Simulation summary

When hexagonal Mg3BN3 is calculated with AFQMC on cohesion (with the RPA's size correction), the cohesive energy by AFQMC is 4.59 eV per atom and the share of the cohesive energy that comes from correlation is 35 %.